First-principles data

r2SCAN predicts that the neutral Al vacancy in Al12Hf35N25 [C2/m, monoclinic] has a change of the net moment by a vacancy of 0.00 μB. r2SCAN predicts that the neutral O vacancy in Li8HfO6 [R-3, rhombohedral] has a change of the net moment by a vacancy of 0.00 μB. r2SCAN predicts that a neutral Pd vacancy in Pd5Pb3 [P2/c] has a change of the net moment by a vacancy of 0.00 μB. r2SCAN gives the neutral Al vacancy in Ni5PdAl2 [P4/mmm, tetragonal] a change of the net moment by a vacancy of 1.59 μB. r²SCAN+U gives the neutral O vacancy in Mg2Ni2Ta2O9 [Pbcn, orthorhombic] a change of the net moment by a vacancy of 0.00 μB. r²SCAN+rVV10 predicts that a neutral I vacancy in Cs8PdI6 [I4/mmm] has a change of the net moment by a vacancy of 1 μB. r²SCAN+rVV10 gives the neutral Cd vacancy in Cd2InAsTe2 [Pmn21, orthorhombic] a change of the net moment by a vacancy of 0.00 μB. r2SCAN gives the neutral O vacancy in cubic Dy2O3 (remark: 4f moments left out) a change of the net moment by a vacancy of 0.00 μB. r2SCAN gives the neutral Se vacancy in Y2ZnSe4 [P63mc, hexagonal] a change of the net moment by a vacancy of 0.00 μB. r2SCAN gives the neutral O vacancy in AgAl31O48 [R3, rhombohedral] a change of the net moment by a vacancy of -2 μB. r2SCAN predicts that a neutral N vacancy in ErHfN2 [P63/mmc] (remark: 4f moments left out) has a change of the net moment by a vacancy of -2.39 μB. r2SCAN predicts that the neutral Co vacancy in Co21Cu6Al23Si4 [P-43m, cubic] has a change of the net moment by a vacancy of 0.85 μB. r2SCAN gives the neutral O vacancy in Na2ZrTeO6 [R3, rhombohedral] a change of the net moment by a vacancy of 0.00 μB. r2SCAN gives the neutral N vacancy in Li7YZr2N6 [P-31m, trigonal] a change of the net moment by a vacancy of 0.00 μB. r2SCAN predicts that the neutral Tb vacancy in La2TbAu2As4 [C2/m, monoclinic] (remark: 4f moments left out) has a change of the net moment by a vacancy of 0.00 μB. r²SCAN+rVV10 gives a neutral Ag vacancy in Na4CuAgAs2 [C2/m] a change of the net moment by a vacancy of 0.87 μB. r2SCAN predicts that a neutral N vacancy in Mn10AlSi9N20 [I-4] has a change of the net moment by a vacancy of 0.15 μB. r2SCAN gives the neutral Mg vacancy in Mg2Ni3Pt [R-3m, rhombohedral] a change of the net moment by a vacancy of 0.24 μB. r2SCAN gives the neutral O vacancy in 9M-BaIrO3 a change of the net moment by a vacancy of 0.15 μB. r2SCAN gives the neutral B vacancy in Eu3(BO3)2 [C2/c, monoclinic] a change of the net moment by a vacancy of -3 μB. r2SCAN gives the neutral O vacancy in pyrochlore La2Ir2O7 a change of the net moment by a vacancy of 3.03 μB. r²SCAN+U predicts that the neutral O vacancy in Ba2CoSbO6 [C2/m, monoclinic] has a change of the net moment by a vacancy of 0.00 μB. r²SCANh gives the neutral O vacancy in K2Li3MnO4 [I41/acd, tetragonal] a change of the net moment by a vacancy of 0.00 μB. r2SCAN gives the neutral N vacancy in HgScHf2N2 [P63/mmc, hexagonal] a change of the net moment by a vacancy of 0.00 μB. r²SCAN+rVV10 predicts that the neutral Cu vacancy in Ni8PdCu [P4/m, tetragonal] has a change of the net moment by a vacancy of 0.44 μB. r2SCAN predicts that the neutral W vacancy in YZnWO5 [Pbam, orthorhombic] has a change of the net moment by a vacancy of 0.00 μB. r2SCAN predicts that the neutral O vacancy in Li2BeO2 [P21/c, monoclinic] has a change of the net moment by a vacancy of 0.00 μB. r2SCAN predicts that the neutral O vacancy in RuP3O9 [P-1, triclinic] has a change of the net moment by a vacancy of 0.00 μB. r2SCAN gives a neutral O vacancy in AcInO3 [P63cm] a change of the net moment by a vacancy of 0.00 μB. r²SCAN+U predicts that the neutral O vacancy in YCo2Al3Si2O12 [I41/acd, tetragonal] has a change of the net moment by a vacancy of 0.00 μB. r2SCAN predicts that the neutral O vacancy in NiCr3Ru4(BO3)8 [P1, triclinic] has a change of the net moment by a vacancy of -1.16 μB. r2SCAN predicts that the neutral N vacancy in ScHf3N [Pmn21, orthorhombic] has a change of the net moment by a vacancy of 0.00 μB.